Computed values

rev-vdW-DF2 predicts that LuHBrI (P3m1) has a calculated E_gap of 3.0 eV.
r2SCAN predicts that KLaSn2O6 (P4/mmm) has a calculated E_gap of 2.3 eV.